First-principles data

When NbWC2 in Pmm2 (+3% uniaxial strain along [100], other dimensions held) is calculated with PET-OMAD-S (machine-learned potential), the energy relative to the unstrained structure is 19.80 meV per atom and the stress along the uniaxial loading direction (positive for tension) is 19.11 GPa.